crystal & space group & case & experimental value & functional & remark & result \\
\hline
orthorhombic Mo$_{5}$Ta & Cmmm & +2% biaxial strain parallel to (001), zero out-of-plane strain & - & EAM (force field) & - & strain-induced change in total energy 22.13 meV atom⁻¹; mean in-plane stress σ$_{∥}$ (positive = tensile) 10.58 GPa \\
tetragonal ZnCd$_{2}$Se$_{3}$ & I-4m2 & - & - & PBE & - & modulus of rigidity (Hill average) 17.83 GPa; Young's modulus (Voigt–Reuss–Hill average) 47.66 GPa; c$_{11}$ 77.13 GPa; c$_{12}$ 26.09 GPa; c$_{13}$ 41.39 GPa \\
monoclinic AlGa$_{2}$As$_{3}$ & Cm & Cm chemical order, 50% hetero-pairs & - & PBEsol & - & V/N 23.0 Å^3/atom \\
cubic BaF$_{2}$ & Fm-3m & in the unit cell of SrF$_{2}$ & unstrained BaF2 (fluorite, Fm-3m): band gap 10.59 eV (low temperature) & GW (G0W0 from PBE) & - & calculated bandgap energy 10.32 eV \\
Tl6TeO6 & R-3 & - & - & HSE06@PBE & - & calculated minimum vertical band gap 2.442 eV \\
rhombohedral FeK$_{2}$Se$_{2}$O$_{6}$ & R-3m & - & - & PBE+U & - & lattice constant a 5.676 Å; lattice parameter c 18.84 Å \\
Ga4Se3S & - & sheet & - & HSE06@PBE & - & calculated minimum vertical band gap 2.975 eV \\
Bi2Sb2Se3Te3 & Cm & - & - & vdW-DF-C09 & - & V/N 30.5 Å^3/atom \\
tetragonal TlAsGe$_{2}$N$_{4}$ & I-4 & - & - & revTPSS & doubtful: the average over energy may be far from the value at the Fermi level itself, and can even change the other way & density of states within about 0.2 eV of the Fermi energy 0.666 states/eV per atom \\
Ag3Sb & Pmm2 & - & - & LDA & - & density of states within about 0.2 eV of the Fermi energy 0.291 states/eV per atom; ⟨v$_{F}$⟩ 9.266 10⁵ m/s \\
c-HfO$_{2}$ & - & at 6 gigapascals & - & MS2 & - & directionally averaged hole effective mass (harmonic mean) 0.697 m₀ \\
Li2ZnSnS4 & Pmn21 & - & - & MACE-MPA-0 (machine-learned potential) & - & modulus of rigidity (Hill average) 19.21 GPa; Young's modulus (Voigt–Reuss–Hill average) 49.61 GPa; structural energy difference relative to the I-4 form 4.62 meV atom⁻¹; Poisson's ratio (Voigt–Reuss–Hill average) 0.291; speed of sound (longitudinal, polycrystalline) 4.594 km s⁻¹; isotropic aggregate V$_{S}$ 2.493 km s⁻¹ \\
monoclinic W$_{2}$Hf$_{2}$N$_{5}$ & C2/m & +4.5% biaxial strain parallel to (001), zero out-of-plane strain & - & optB88-vdW & - & calculated bandgap energy 0.00 eV \\
tetragonal Co$_{11}$Ti$_{5}$ & P4mm & - & - & MEAM (force field) & - & V/N 12.0 Å^3/atom \\
monoclinic AlIn$_{5}$P$_{6}$ & Pm & under biaxial strain of -1% in the (001) plane & - & HSE06@PBE & - & calculated bandgap energy 1.49 eV \\
tetragonal VTaSe$_{5}$ & I4mm & - & - & PET-MAD-S 1.6 (machine-learned potential) & without LO-TO splitting & ω$_{max}$(Γ) 285 cm-1 \\
trigonal Ga$_{6}$N$_{3}$AsP$_{2}$ & P31m & - & - & PET-OMat-S (machine-learned potential) & - & modulus of rigidity (Hill average) 51.71 GPa; Young's modulus (Voigt–Reuss–Hill average) 130.9 GPa; c$_{11}$ 160.2 GPa; c$_{12}$ 54.89 GPa; c$_{13}$ 47.97 GPa; c$_{33}$ 223.9 GPa \\
rhombohedral Al$_{2}$O$_{3}$ & R-3 & +2% uniaxial deformation along [0001] & - & PBE+D3(BJ) & - & directionally averaged hole effective mass (harmonic mean) 2.144 m₀; strain-induced change in total energy 3.561 meV atom⁻¹; uniaxial normal stress (compression negative) 6.309 GPa \\
orthorhombic VRbO$_{3}$ & Pbcm & - & - & PBE+U & - & net magnetization 0.00 μ_B/atom \\
In2GaAlSe6 & Cm & - & - & PBE0@PBE & - & calculated bandgap energy 1.86 eV \\
SnPb4Se5 & I-4m2 & on the lattice of ZnPb4Se5 & - & PBEsol & - & avg. NN distance r$_{NN}$ 2.819 Å; ⟨d$_{NN}$⟩ (Sn site, 4-fold coordination) 2.774 Å \\
cubic Cd$_{4}$Ni$_{13}$Gd$_{6}$ & Im-3m & - & - & PBE+U & - & net magnetization 1.86 μ_B/atom \\
WS3 & Pm-3m & +4.5% biaxial strain in the (001) plane & - & PBEsol & - & V/N 26.9 Å^3/atom \\
tetragonal Bi$_{2}$O$_{2}$Se & I4/mmm & - & Poisson's ratio 0.36, longitudinal speed of sound 3541 m/s, transverse speed of sound 1637 m/s, or 1.637 km/s & PBEsol & - & c$_{33}$ 126.3 GPa; c$_{44}$ 19.11 GPa; Poisson's ratio (Voigt–Reuss–Hill average) 0.325; speed of sound (longitudinal, polycrystalline) 3.727 km s⁻¹; isotropic aggregate V$_{S}$ 1.898 km s⁻¹; Debye temperature from elastic wave velocities 240.6 K \\